DFT results

Calculations on the band of the Si-O stretch of OH bonded to Si (mixed with the motion of the slab's own bonds; the higher in wavenumber of 2 such; one mode per cell) at the reacting site after the step O-SiH2I* + H2O → O-SiH2(OH)* + HI (earlier: SiH2I2 binds at O-H and loses I as HI) on (101)-oriented alpha-cristobalite SiO<sub>2</sub> with 4.9 Q3 Si-OH surface sites per nm² (simulation cell of 1.6 nm²) with GGA-PBEsol (remark: the product may have lower forms) yield a mean bond distance of the stretching bonds of 1.627 Å.
Calculations on the band of the symmetric N-H stretch of NH2 bonded to Si (one mode per cell) at the reacting site after the step NH3(g) → NH2* + H* (at two bonded surface atoms (bare Si and bare Si)) on otherwise hydrogen-covered silicon (110) face (simulation cell of 1.3 nm²) with r2SCAN+rVV10 (remark: the product may have lower forms) yield a mean bond distance of the stretching bonds of 1.011 Å and a Cartesian interatomic force constant along the bond of 41.8 eV/Å².
With rev-vdW-DF2, we obtain for the band of the N-H stretch of weakly hydrogen-bonded NH bonded to two Si (2 modes per cell) at the reacting site before the step N-H* + MoF6 → N-MoF5* + HF on β-Si<sub>3</sub>N<sub>4</sub>(0001) with surface densities of 6.0 nm⁻² for NH<sub>2</sub> and 6.0 nm⁻² for NH (simulation cell of 1.5 nm²) a mean bond distance of the stretching bonds of 1.032 Å.